Simulation summary

Q: What does PBE0-D3(BJ) give for the gas-phase reaction Se(OSiMe3)2 → Se(OSiMe3) + OSiMe3 (remark: not checked against measurements)?
A: The bond-breaking enthalpy at 298 K is 286.8 kJ mol⁻¹ and the ΔrS(298 K, 1 bar) is 197 J/(mol K).

Q: What does ωB97M(2)//PBE0-D3(BJ) give for the gas-phase reaction MoI → Mo + I?
A: The bond-breaking enthalpy at 298 K is 257.8 kJ mol⁻¹.

Q: What does ωB97M-V//PBE0-D3(BJ) give for the gas-phase reaction Hf(SiMe3)4 → Hf(SiMe3)3 + SiMe3 (remark: not checked against measurements)?
A: The bond-breaking enthalpy at 298 K is 261.9 kJ mol⁻¹, the Gibbs energy change on reaction at 298 K and 1 bar is 206 kJ mol⁻¹, the Gibbs energy change on reaction at 500 K and 1 bar is 163 kJ mol⁻¹ and the Gibbs energy change on reaction at 700 K and 1 bar is 122 kJ mol⁻¹.

Task: estimate the r2SCAN-D4//PBE0-D3(BJ) result for the gas-phase reaction Hf(NMe2)4(C2H4) → Hf(NMe2)4 + C2H4 (remark: not checked against measurements; a ligand is only loosely held).
Answer: bond-breaking enthalpy at 298 K 10.9 kJ mol⁻¹

Q: What does r2SCAN-D4//PBE0-D3(BJ) give for the gas-phase reaction Sb(iPr)3 → Sb(iPr)2 + iPr?
A: The bond-breaking enthalpy at 298 K is 191.0 kJ mol⁻¹.

Q: What does ωB97M-V//PBE0-D3(BJ) give for the gas-phase reaction BMe2(dmp) → BMe2 + dmp (dmp: 3-dimethylaminopropyl) (remark: not checked against measurements)?
A: The bond-breaking enthalpy at 298 K is 491.3 kJ mol⁻¹, the Gibbs energy change on reaction at 298 K and 1 bar is 417 kJ mol⁻¹, the Gibbs energy change on reaction at 500 K and 1 bar is 367 kJ mol⁻¹ and the Gibbs energy change on reaction at 700 K and 1 bar is 317 kJ mol⁻¹.

Q: What does ωB97M(2)//PBE0-D3(BJ) give for the gas-phase reaction SiH3(OCH2CF3) → SiH3 + OCH2CF3 (remark: not checked against measurements)?
A: The bond-breaking enthalpy at 298 K is 467.7 kJ mol⁻¹.

Task: estimate the CCSD(T)//PBE0-D3(BJ) result for the gas-phase reaction InH2(SiH3) → InH2 + SiH3 (remark: not checked against measurements).
Answer: bond-breaking enthalpy at 298 K 261.0 kJ mol⁻¹

Q: What does CCSD(T)//PBE0-D3(BJ) give for the gas-phase reaction TiF3(OH) → TiF3 + OH (remark: not checked against measurements)?
A: The bond-breaking enthalpy at 298 K is 446.0 kJ mol⁻¹.

Task: estimate the ωB97M(2)//PBE0-D3(BJ) result for the gas-phase reaction IrF → Ir + F (remark: not checked against measurements; spin-orbit coupling is treated only roughly).
Answer: bond-breaking enthalpy at 298 K 375.5 kJ mol⁻¹

Q: What does ωB97M-V//PBE0-D3(BJ) give for the gas-phase reaction MoFCl4 → MoCl4 + F?
A: The bond-breaking enthalpy at 298 K is 312.0 kJ mol⁻¹, the Gibbs energy change on reaction at 298 K and 1 bar is 272 kJ mol⁻¹, the Gibbs energy change on reaction at 500 K and 1 bar is 246 kJ mol⁻¹ and the Gibbs energy change on reaction at 700 K and 1 bar is 221 kJ mol⁻¹.

Q: What does ωB97M-V//PBE0-D3(BJ) give for the gas-phase reaction Li(iPrCp) → Li + iPrCp (remark: not checked against measurements)?
A: The bond-breaking enthalpy at 298 K is 350.3 kJ mol⁻¹, the Gibbs energy change on reaction at 298 K and 1 bar is 310 kJ mol⁻¹, the Gibbs energy change on reaction at 500 K and 1 bar is 282 kJ mol⁻¹ and the Gibbs energy change on reaction at 700 K and 1 bar is 254 kJ mol⁻¹.

Task: estimate the ωB97M-V//PBE0-D3(BJ) result for the gas-phase reaction HfCl2(OiPr)2 → HfCl(OiPr)2 + Cl (remark: not checked against measurements).
Answer: bond-breaking enthalpy at 298 K 520.8 kJ mol⁻¹, Gibbs energy change on reaction at 298 K and 1 bar 480 kJ mol⁻¹, Gibbs energy change on reaction at 500 K and 1 bar 451 kJ mol⁻¹ and Gibbs energy change on reaction at 700 K and 1 bar 423 kJ mol⁻¹

Q: What does CCSD(T)//PBE0-D3(BJ) give for the gas-phase reaction PH2(OH) → PH2 + OH (remark: not checked against measurements)?
A: The bond-breaking enthalpy at 298 K is 367.4 kJ mol⁻¹.

Task: estimate the r2SCAN-D4//PBE0-D3(BJ) result for the gas-phase reaction ZnCl(OMe) → ZnCl + OMe (remark: not checked against measurements).
Answer: bond-breaking enthalpy at 298 K 317.7 kJ mol⁻¹

Task: estimate the r2SCAN-D4//PBE0-D3(BJ) result for the gas-phase reaction BiCl2(NH2) → BiCl2 + NH2 (remark: not checked against measurements).
Answer: bond-breaking enthalpy at 298 K 225.0 kJ mol⁻¹

Q: What does PBE0-D3(BJ) give for the gas-phase reaction SnH3(vinyl) → SnH3 + vinyl (remark: not checked against measurements)?
A: The bond-breaking enthalpy at 298 K is 305.8 kJ mol⁻¹ and the ΔrS(298 K, 1 bar) is 161 J/(mol K).

Task: estimate the CCSD(T)//PBE0-D3(BJ) result for the gas-phase reaction LaCl3(NCMe) → LaCl3 + MeCN (NCMe: acetonitrile) (remark: not checked against measurements).
Answer: bond-breaking enthalpy at 298 K 108.2 kJ mol⁻¹

Q: What does r2SCAN-D4//PBE0-D3(BJ) give for the gas-phase reaction SbCl2(OSiMe3) → SbCl2 + OSiMe3 (remark: not checked against measurements)?
A: The bond-breaking enthalpy at 298 K is 357.8 kJ mol⁻¹.

Q: What does ωB97M(2)//PBE0-D3(BJ) give for the gas-phase reaction Ni(CO)3 → Ni(CO)2 + CO (remark: this method missed its lab check)?
A: The bond-breaking enthalpy at 298 K is 165.5 kJ mol⁻¹.

Q: What does ωB97M(2)//PBE0-D3(BJ) give for the gas-phase reaction SbBr2 → SbBr + Br?
A: The bond-breaking enthalpy at 298 K is 259.7 kJ mol⁻¹.

Task: estimate the CCSD(T)//PBE0-D3(BJ) result for the gas-phase reaction FeF2 → FeF + F (remark: a ground state's spin is unsure).
Answer: bond-breaking enthalpy at 298 K 558.6 kJ mol⁻¹

Task: estimate the ωB97M-V//PBE0-D3(BJ) result for the gas-phase reaction WCl5(OH) → WCl4(OH) + Cl.
Answer: bond-breaking enthalpy at 298 K 185.0 kJ mol⁻¹, Gibbs energy change on reaction at 298 K and 1 bar 142 kJ mol⁻¹, Gibbs energy change on reaction at 500 K and 1 bar 114 kJ mol⁻¹ and Gibbs energy change on reaction at 700 K and 1 bar 85 kJ mol⁻¹

Q: What does ωB97M(2)//PBE0-D3(BJ) give for the gas-phase reaction GaCl2Br → GaClBr + Cl (remark: not checked against measurements)?
A: The bond-breaking enthalpy at 298 K is 400.3 kJ mol⁻¹.